| Formula | Symmetry | Case | Functional | Remark | Maximum zone-center phonon frequency (no LO-TO splitting) [cm⁻¹] |
|---|---|---|---|---|---|
| Mg3Ga | Pm-3m | - | WC | without LO-TO splitting | 280 |
| In3Al2As5 | R3m | at 3 GPa | hybrid DFT (HSE06) | without LO-TO splitting | 385 |
| ScCo2Sn | Fm-3m | at 5 GPa | HISS | doubtful; without LO-TO splitting | 283 |
| ZrTaW2Ge2 | P4mm | on the lattice of ZrTaV2Ge2 | DFT (PBEsol) | without LO-TO splitting | 303 |
| NbNi | P4/mmm | - | DFT (r2SCAN) | without LO-TO splitting | 241 |
| CdPbSSe | R3m | - | DFT (PBEsol) | without LO-TO splitting | 227 |
| YZrTaO6 | P42nm | - | DFT (r2SCAN) | without LO-TO splitting | 821 |
| BaCaIr2Ge6 | Amm2 | at 3 GPa | MACE-MPA-0 (machine-learned potential) | without LO-TO splitting | 247 |
| CaNiO2 | Cmcm | - | DFT (PBEsol) | without LO-TO splitting | 726 |
| LiHSe | Cc | +1.6% uniaxial strain along [001] | DFT (r2SCAN) | without LO-TO splitting | 2360 |
| Zr5Ru3 | P4/mmm | - | hybrid DFT (HSE06) | without LO-TO splitting | 263 |
| PtCuAl2 | P-6m2 | - | SOGGA11 | without LO-TO splitting | 330 |